- C8NbTa7 (P2/m, No. 10): AM05 density of states N(E) averaged over approximately EF ± 0.4 eV 0.316 states/eV per atom
- Ag5La4Pd2 (P-1, No. 2): SOGGA density of states N(E) averaged over approximately EF ± 0.4 eV 0.700 states/eV per atom
- AlAs2Hf4Zr2 (Amm2, No. 38): LDA density of states N(E) averaged over approximately EF ± 0.4 eV 0.457 states/eV per atom
- cubic BaMoO3, Na substitutional on Ba, 25% Na doping: r²SCAN density of states N(E) averaged over approximately EF ± 0.4 eV 0.346 states/eV per atom
- Al4C5Zr2 (R-3m, No. 166), In substitutional on Al (site 2 of 2), 25% In doping: AM05 density of states N(E) averaged over approximately EF ± 0.4 eV 0.157 states/eV per atom
- B2 PdAl (Pm-3m), Mn substituting for Pd, 1 in 16: AM05 density of states N(E) averaged over approximately EF ± 0.4 eV 0.368 states/eV per atom
- Au6Cu7 (R-3m, No. 166): r²SCAN density of states N(E) averaged over approximately EF ± 0.4 eV 0.295 states/eV per atom
- hexagonal B2Nb, Al substitutional on B, 12.5% Al doping: BEEF-vdW density of states N(E) averaged over approximately EF ± 0.4 eV 0.353 states/eV per atom
- Ga4MnTi (P4/mmm, No. 123), Hf substitutional on Ti, 1 of 4 replaced: r²SCAN+rVV10 density of states N(E) averaged over approximately EF ± 0.4 eV 0.263 states/eV per atom
- Nb5Si3 (P63/mcm), W substituting for Si, 5.56% W: r²SCAN-L density of states N(E) averaged over approximately EF ± 0.4 eV 0.638 states/eV per atom
- BaRuY3 (P63/mmc, No. 194), neutral Ba vacancy, cell size N_atoms = 30: r²SCAN+D3(BJ) density of states N(E) averaged over approximately EF ± 0.4 eV 0.957 states/eV per atom
- MgCd2Sn2Se5 (Cm), neutral Sn vacancy (site 2 of 2), 30-atom cell: GGA-PBEsol (remark: doubtful: it relaxed to a cell whose proportions differ from the given one's by over 8%) density of states N(E) averaged over approximately EF ± 0.4 eV 0.237 states/eV per atom
- Ga9Sr5 (R-3m, No. 166): GGA-PBEsol density of states N(E) averaged over approximately EF ± 0.4 eV 0.408 states/eV per atom
- Lu2FeS4 (Fd-3m): OFR2 density of states N(E) averaged over approximately EF ± 0.4 eV 0.390 states/eV per atom, electron spin polarization in an energy window around EF -98.47 %, maximum site-projected spin moment 3.306 μB
- S7Ta2TeW2 (P1, No. 1), neutral S vacancy (site 2 of 7), cell size N_atoms = 24: rVV10 (remark: doubtful: it relaxed to a cell whose proportions differ from the given one's by over 8%) density of states N(E) averaged over approximately EF ± 0.4 eV 0.500 states/eV per atom
- AgAl6Sr (P4/mmm, No. 123), neutral Al vacancy (5-fold site), cell size N_atoms = 32: r²SCAN density of states N(E) averaged over approximately EF ± 0.4 eV 0.264 states/eV per atom
- Ba2Cu6P3 (P-62m, No. 189), Ca substitutional on Ba, 1 of 6 replaced: HSE density of states N(E) averaged over approximately EF ± 0.4 eV 0.131 states/eV per atom
- LaSiZn (P63/mmc, No. 194), Ge substitutional on Si, 1 of 12 replaced: r²SCAN+rVV10 density of states N(E) averaged over approximately EF ± 0.4 eV 0.563 states/eV per atom
- Ba8Bi5Se (I-4, No. 82): HLE17 density of states N(E) averaged over approximately EF ± 0.4 eV 0.744 states/eV per atom
- CSi7Sn2 (R3m, No. 160), neutral Sn vacancy (next to 3 C and 1 Si), cell size N_atoms = 40: HSE density of states N(E) averaged over approximately EF ± 0.4 eV 0.138 states/eV per atom
- Zr2Si (I4/mcm), Bi substituting for Si, 1 in 8: GGA-PBEsol density of states N(E) averaged over approximately EF ± 0.4 eV 0.575 states/eV per atom
- As3GeTe4Y8 (R-3m, No. 166), S substitutional on Te (site 1 of 2), 1 of 8 replaced: GGA-PBEsol density of states N(E) averaged over approximately EF ± 0.4 eV 0.318 states/eV per atom
- C14 Cr2Ti, Pd substitutional on Cr (6-fold site), 1 of 24 replaced: r²SCAN+rVV10 density of states N(E) averaged over approximately EF ± 0.4 eV 0.736 states/eV per atom
- Au3Mn (Fmmm, No. 69), neutral Mn-on-Au antisite (site 3 of 3), cell size N_atoms = 32: GGA-PBEsol density of states N(E) averaged over approximately EF ± 0.4 eV 0.467 states/eV per atom, electron spin polarization in an energy window around EF -8.13 %, total spin moment ms of the cell 3.977 μB, maximum site-projected spin moment 4.174 μB